Simulation summary

LaRhGa (Pnma, No. 62) was studied in DFT (r2SCAN), where its atomic volume equals 20.7 Å³ per atom.
Al-doped Si (4×10¹³ cm⁻³) under +0.3% strain was studied in VASP (PBEsol), where its dopant binding energy E$_B$ equals 41.5 meV, its root-mean-square radius √⟨r²⟩ equals 2.63 nm and its freeze-out temperature equals 54.5 K.
Within VASP (PBE), a layer of InAs on +0.25%-strained GaInAs$_2$, starting with the cation plane (remark: positive if it keeps its carrier in the second material) is found to have an offset between the valence band maxima of -0.106 eV and a conduction-band discontinuity ΔE$_C$ of -0.0813 eV.
Within hybrid DFT (HSE06), PbThF$_6$ (P$\bar{6}$m2, No. 187) is found to have a calculated bandgap energy of 5.91 eV.
SrNbF$_7$ (P312, No. 149) was studied in DFT (r2SCAN), where its heat of formation equals -3.60 eV per atom.
Within r2SCAN+rVV10, LiThPbSb (P4/nmm, No. 129) is found to have an atomic volume of 26.1 Å³ per atom.
Within the study of a defect in DD-RSH-CAM (on r2SCAN+rVV10's structures), Be on B's site in BPS4 (I-4) is found to have a DD-RSH-CAM acceptor transition level of the defect relative to the valence band maximum of 0.46 eV and a depth of the deepest CTL from the closest band edge (DD-RSH-CAM functional) of 0.46 eV.
Within DFT (PBE), Th$_2$CN (R$\bar{3}$m, No. 166) is found to have a ρ of 11.06 g/cc, an E$_{compound}$ − E$_{competing}$ phases of -17 meV/atom, an E$_{coh}$ of 7.36 eV per atom and a density of states at the Fermi level of 0.34 per eV per atom.
Hg(HF)(AsF6)2 (P21/c) was studied in DFT (r2SCAN), where its magnetic moment per atom equals 0.00 μ_B/atom.
Within r2SCAN+D4, WTeSe (P$\bar{3}$m1, No. 164) is found to have a ρ of 9.29 g/cc and an E$_{compound}$ − E$_{competing}$ phases of 50 meV/atom.
unstrained W–20Mo–10Re was studied in PBE in a virtual crystal (remark: counted from the easy core), where its hard-core energy equals 111 meV per b.
Within a learned potential, on slabs that it relaxed and DFT didn't, post-perovskite sodium nickel trifluoride is found to have a ⟨γ⟩_Wulff (MLIP-relaxed slabs, not DFT-relaxed) of 0.67 J/m^2, a fractional contribution of the dominant facet family to the Wulff surface area, using MLFF-relaxed rather than DFT-relaxed slabs of 45 %, an equilibrium crystal shape (ECS) flatness (slabs relaxed by ML potential, not DFT) of 1.08, an equilibrium morphology elongation (slabs optimised with an ML potential, not with DFT) of 1.14 and a sphericity Ψ of the Wulff construction from slabs optimized with a machine-learned interatomic potential and not with DFT of 0.89.
the (0001) GaAlPSe surface (R$\bar{3}$m, No. 166) was studied in r2SCAN+rVV10, where its ionisation potential (IP) with the slab's exchange-correlation functional equals 4.77 eV and its electron affinity (EA) from the exchange-correlation functional used for the slab equals 3.53 eV.
Within DFT (r2SCAN), LaSm$_3$Bi$_8$O$_{18}$ (Cm, No. 8) (remark: 4f levels left out) is found to have a calculated bandgap energy of 1.93 eV.
Pb$_3$TiO$_6$ (R3, No. 146) was studied in r2SCAN+rVV10, where its atomic volume equals 13.6 Å³ per atom.
PbHfS$_3$ (Pnma, No. 62) was studied in hybrid DFT (HSE06), where its calculated direct band gap equals 2.03 eV.